{"compound": "Ti2CN", "space_group": "R-3m", "system": "+1.6% uniaxial strain along [0001]", "method": "PBEsol", "computed VBM–CBM gap [eV]": 0.00}